Computed values

crystal & space group & case & functional & remark & result \\
\hline
Nb$_{3}$Ta$_{4}$ & #191 & (0001)-plane biaxial strain: -1.2% & DFT (PBEsol) & doubtful & energy relative to the unstrained cell 5.242 meV/atom \\
In$_{4}$S$_{2}$SeTe$_{3}$ & #1 & (010)-plane biaxial strain: +1% & DFT (r2SCAN) & - & energy relative to the unstrained cell 0.698 meV/atom; mean in-plane stress, positive in tension 0.334 GPa \\
Al$_{3}$As$_{6}$Ga$_{4}$P & #160 & +3% uniaxial deformation along [0001] & GFN1-xTB (tight binding) & - & energy relative to the unstrained cell 6.098 meV/atom; uniaxial stress, positive in tension 2.825 GPa \\
F$_{6}$LiRbZn & #149 & +1.5% strain along the [0001] axis, no transverse cell relaxation & DFT (PBEsol) & - & energy relative to the unstrained cell 0.450 meV/atom; uniaxial stress, positive in tension 0.560 GPa \\
α-O$_{2}$Pb & - & -0.5% uniaxial deformation along [100] & DFT (LDA) & - & energy relative to the unstrained cell 0.080 meV/atom; uniaxial stress, positive in tension -0.420 GPa \\
In3GaP3Sb & R3m & -1.5% uniaxial strain along [1-100] & r2SCAN+SOC & - & energy relative to the unstrained cell 1.745 meV/atom; uniaxial stress, positive in tension -1.398 GPa \\
Cd$_{2}$O$_{6}$SbY & #146 & under +0.75% shear between [0001] and [11$\bar{2}$0] & MACE-MPA-0 (machine-learned potential) & - & energy relative to the unstrained cell 0.148 meV/atom; shear stress 0.466 GPa \\
Ba2Nb2O7 & C2/m & +3% uniaxial strain along [010], other dimensions held & MACE-MPA-0 (machine-learned potential) & - & energy relative to the unstrained cell 4.252 meV/atom; uniaxial stress, positive in tension 2.111 GPa \\
Cd$_{3}$Hg$_{2}$MgS$_{6}$ & #156 & +1.6% strain along the [11$\bar{2}$0] axis, no transverse cell relaxation & DFT (PBEsol) & - & energy relative to the unstrained cell 1.632 meV/atom; uniaxial stress, positive in tension 1.323 GPa \\
Pt2SSe & P-4m2 & -3% uniaxial strain along [110], other dimensions held & SG4 & - & energy relative to the unstrained cell 7.535 meV/atom; uniaxial stress, positive in tension -4.068 GPa \\
GaInPSb & #25 & (100)-plane biaxial strain: +1% & MS0 & - & energy relative to the unstrained cell 2.213 meV/atom; mean in-plane stress, positive in tension 1.272 GPa \\
gamma′-AlNi$_{3}$ & - & +1% uniaxial deformation along [001] & EAM (force field) & - & energy relative to the unstrained cell 0.389 meV/atom; uniaxial stress, positive in tension 1.187 GPa \\
GeSSeSn & #160 & (0001)-plane biaxial strain: +3% & DFT (PBEsol) & - & energy relative to the unstrained cell 10.96 meV/atom; mean in-plane stress, positive in tension 2.587 GPa \\
MoPt$_{2}$ & #71 & -3% uniaxial deformation along [010] & MEAM (force field) & - & energy relative to the unstrained cell 8.035 meV/atom; uniaxial stress, positive in tension -5.680 GPa \\
Ba$_{3}$In$_{2}$O$_{6}$ & #139 & +1% uniaxial deformation along [110] & DFT (r2SCAN) & - & energy relative to the unstrained cell 0.894 meV/atom; uniaxial stress, positive in tension 1.639 GPa \\
orthorhombic tridymite (O$_{2}$Si) & #20 & (100)-plane biaxial strain: -2% & rigid-ion Morse (force field) & - & energy relative to the unstrained cell 3.316 meV/atom; mean in-plane stress, positive in tension -1.764 GPa \\
AlAs$_{3}$Ga$_{3}$P & #25 & (001)-plane biaxial strain: -1.5% & GFN1-xTB (tight binding) & - & energy relative to the unstrained cell 2.901 meV/atom; mean in-plane stress, positive in tension -1.401 GPa \\
InN$_{4}$Sc$_{2}$Y & #25 & (010)-plane biaxial strain: -1% & optPBE-vdW & - & energy relative to the unstrained cell 2.993 meV/atom; mean in-plane stress, positive in tension -3.674 GPa \\
CdPbSn$_{2}$Te$_{4}$ & #10 & -1.6% uniaxial deformation along [001] & DFT (LDA) & - & energy relative to the unstrained cell 1.146 meV/atom; uniaxial stress, positive in tension -0.731 GPa \\
GaIn$_{3}$Se$_{4}$ & #160 & (0001)-plane biaxial strain: +3% & r2SCAN+D3(BJ)-ATM & - & energy relative to the unstrained cell 13.43 meV/atom; mean in-plane stress, positive in tension 2.407 GPa \\
Cu$_{2}$K$_{2}$S$_{4}$Th & #12 & (100)-plane biaxial strain: +1% & DFT (r2SCAN) & - & energy relative to the unstrained cell 1.200 meV/atom; mean in-plane stress, positive in tension 0.809 GPa \\
Sr2CuZnO4 & P4/mmm & +2% biaxial strain in the (001) plane & CHGNet 0.3.0 (machine-learned potential) & - & energy relative to the unstrained cell 6.174 meV/atom; mean in-plane stress, positive in tension 3.037 GPa \\
BrFr$_{6}$ISe$_{2}$ & #187 & (0001)-plane biaxial strain: -2% & DFT (r2SCAN) & - & energy relative to the unstrained cell 2.245 meV/atom; mean in-plane stress, positive in tension -0.314 GPa \\
Al$_{3}$As$_{2}$Sb & #156 & biaxially strained by +2% in the (0001) plane, cell otherwise fixed & PET-MAD-S 1.6 (machine-learned potential) & - & energy relative to the unstrained cell 8.929 meV/atom; mean in-plane stress, positive in tension 2.746 GPa \\